Computed values

PET-OMAD-S (machine-learned potential) predicts that tetragonal In3P2As [No. 115] (P-4m2-ordered, unlike-pair fraction 22%) has an energy relative to the P-4m2 order with 44% unlike pairs of -0.005 meV/atom.